First-principles data

When the dilute limit of Ga doping in alpha-WC is calculated with r2SCAN, the heat of solution of gallium on the carbon sublattice is 5.43 eV, the heat of solution of gallium on the carbon sublattice at the solubility limit is 5.54 eV and the relaxation volume of Ga on the C site is 11.1 Å3.
We ran r2SCAN on the dilute limit of Ga doping in Ta3C (R-3m, rhombohedral) and found that its heat of solution of gallium on the carbon sublattice is 3.48 eV, its heat of solution of gallium on the carbon sublattice at the solubility limit is 4.40 eV and its relaxation volume of Ga on the C site is 12.3 Å3.